DFT results

Task: estimate the r²SCAN result for Sc6AuAl3 [P2_1/m, monoclinic].
Answer: formation energy from the elements -0.46 eV/atom

Task: estimate the r²SCAN result for CaNi2Zn3 [P6/mmm, hexagonal].
Answer: width of the photon-energy range with hyperbolic dispersion 0.00 eV and mean imaginary dielectric constant ε₂ due to interband transitions at wavelengths of 800 to 2500 nm 32

Q: What does r2SCAN+rVV10 give for Tl2Pa3Se8 [C2/m, monoclinic]?
A: The 4p-projected electron count per Se site in the occupied bands is 4.3 and the normalized first moment of the occupied Se 4p projected density of states about the VBM is -2.95 eV.

Q: What does r²SCAN give for Ho2Al3Ge4 [Cmce, orthorhombic]?
A: The L* value is 83, the a* (CIELAB colour) is 0.00, the CIELAB yellow-blue coordinate b* is 1 and the colour coordinate C* (CIELAB) is 1.